Simulation summary

Task: estimate the DFT (LDA) result for CrTiCN (Pmmm) (under +1.5% shear between [010] and [001]).
Answer: near-Fermi-level density of states (DOS, window half-width ≈ 0.4 eV) 0.368 states/eV per atom and highest spin magnetic moment among all atomic sites 1.841 μ_B